Task: estimate the r2SCAN+rVV10 result for LiCuSb2S4 (Pmn21).
Answer: net moment 0.00 μB/atom

Task: estimate the r2SCAN+rVV10 result for Pb3InS3I (P3m1).
Answer: net moment 0.00 μB/atom

Task: estimate the r2SCAN+rVV10 result for NaBiTe2 (R-3m).
Answer: lowest optical vibration 65 cm⁻¹, highest vibration at Γ, with the longitudinal shift 177 cm⁻¹ and frequency of Na in step with its own copies 129 cm⁻¹

Task: estimate the r2SCAN+rVV10 with independent particles and HSE06's gap, at long wavelengths result for CaTiN2 (Pmmn).
Answer: long-wave birefringence by independent particles 0.128 and long-wave refractive index by independent particles 2.64

Task: estimate the PBE result for CsRbAu2Cd (Imm2).
Answer: net moment 0.00 μB/atom

Experimentally, AgI (P63mc) has a formation enthalpy of -14.9 kcal/mol, or -0.323 eV/atom (hexagonal).
Q: What does r2SCAN+rVV10 give for iodargyrite (silver(I) iodide)?
A: The energy of formation is -0.25 eV/atom.

Q: What does r2SCAN give for RbAg3SeBr2 (Cmme)?
A: The calculated least direct gap is 0.68 eV.

Task: estimate the HSE06 result for PbPdF4 (I4/mcm).
Answer: calculated least direct gap 3.38 eV